DFT results

[r2SCAN+rVV10] orthorhombic CuMnI3 (space group C222_1, #20): theoretical density = 5.02 g/cm3, cohesive energy = 2.91 eV/atom
[DFT (r2SCAN)] monoclinic Na3YCl6 (space group P2_1/c, #14): theoretical density = 2.46 g/cm3, E_compound − E_competing phases = 8 meV/atom, cohesive energy = 3.83 eV/atom
[DFT-PBE] trigonal Be2NiN2 (space group P-3m1, #164): theoretical density = 4.42 g/cm3, E_compound − E_competing phases = 220 meV/atom, cohesive energy = 5.04 eV/atom, D(E_F) = 0.30 per eV per atom
[r2SCAN+rVV10] HfSCl (space group Pmmn): theoretical density = 6.29 g/cm3, cohesive energy = 5.60 eV/atom, D(E_F) = 0.332 per eV per atom